Within r²SCAN+U, K2Cu3RhF12 (space group P-1) is found to have a principal EFG component V_zz at the K site of 1.98 ×10²¹ V/m², a η_Q(K) of 0.85, a magnitude of e²qQ/h at the K site of 2.88 MHz, a highest ν_NQR(K) of 1.60 MHz, a principal EFG component V_zz at the Rh site of -24.1 ×10²¹ V/m² and a η_Q(Rh) of 0.40. Ba₂Pd₄InBi₃ (space group P4̄m2) was studied in r²SCAN+rVV10, where its 5p-projected electron count per Ba site in the occupied bands equals 6.0, its occupied Ba 5p band center relative to the Fermi level equals -13.59 eV, its 4d-projected electron count per Pd site in the occupied bands equals 9.4, its occupied Pd 4d band center relative to the Fermi level equals -2.94 eV, its 5s-projected electron count per In site in the occupied bands equals 1.4 and its occupied In 5s band center relative to the Fermi level equals -5.44 eV. Ni8In (space group I4/mmm) was studied in r2SCAN, where its shortest Ni–Ni distance equals 2.40 angstrom and its minimum Ni–In interatomic distance equals 2.59 angstrom. InCrO₃ (space group Pnma) was studied in r²SCAN+U, where its B/G ratio equals 2.15, its speed of longitudinal sound waves equals 7.12 km s⁻¹, its sound velocity v_T (shear mode) equals 3.82 km s⁻¹, its Debye velocity equals 4.26 km s⁻¹, its Debye temperature equals 579 K and its minimum lattice thermal conductivity equals 1.7 W m⁻¹ K⁻¹. Within r²SCAN+rVV10, Rb₃Sc₂Cl₉ (space group R3̄c) is found to have an electron eff. mass (ab plane) of 46 m₀ and an electron effective mass along [001] of 4.0 m₀. Mg15Sb (space group P-6m2) was studied in r2SCAN, where its formation enthalpy equals -0.03 eV atom⁻¹. RbTlMgCl6 (space group P312) was studied in r²SCAN+rVV10, where its minimum Mg–Cl interatomic distance equals 2.51 angstrom, its minimum Tl–Cl interatomic distance equals 2.60 angstrom and its minimum Rb–Cl interatomic distance equals 3.24 angstrom. Within r²SCAN+U, KPuSnF₆ (space group P3) is found to have a 3p-projected electron count per K site in the occupied bands of 6.0, a VBM-referenced center of mass of the occupied K 3p partial DOS of -13.44 eV, a 6d-projected electron count per Pu site in the occupied bands of 0.9, a VBM-referenced center of mass of the occupied Pu 6d partial DOS of -6.25 eV, a 5f-projected electron count per Pu site in the occupied bands of 5.1 and a VBM-referenced center of mass of the occupied Pu 5f partial DOS of -0.95 eV. Within r²SCAN+rVV10, ordered InSb₀.₇₅P₀.₂₅ (space group Pmm2) is found to have an Im ε_inter at ħω = 0.5 eV of 2.1, an Im ε_inter at ħω = 0.75 eV of 2.3, an Im ε_inter at ħω = 1 eV of 2.5, an Im ε_inter at ħω = 1.25 eV of 2.6, an Im ε_inter at ħω = 1.5 eV of 3.9 and an Im ε_inter at ħω = 2 eV of 12. Sc₄ZrPt₅ (space group P4/mmm) was studied in r2SCAN, where its Im ε_inter at ħω = 0.5 eV equals 37, its Im ε_inter at ħω = 0.75 eV equals 15, its Im ε_inter at ħω = 1 eV equals 11, its Im ε_inter at ħω = 1.25 eV equals 13, its Im ε_inter at ħω = 1.5 eV equals 9.7 and its Im ε_inter at ħω = 2 eV equals 7.4. Within r2SCAN, MgRh2IrC (space group P4/mmm) is found to have a formation enthalpy of -0.20 eV atom⁻¹. LiH₂At (space group Cmcm) was studied in r²SCAN+rVV10 shifted to the HSE06 gap, where its energy at which direct absorption first reaches 1 per micrometre equals 5.35 eV, its calculated optical absorption onset relative to E_g equals 0.22 eV, its energy at which direct absorption first reaches 10 per micrometre equals 5.48 eV, its direct-transition absorption coefficient α(589 nm) equals 0.00 per μm and its ideal PCE at 0.5 μm absorber thickness (direct transitions only) equals 0.0 %.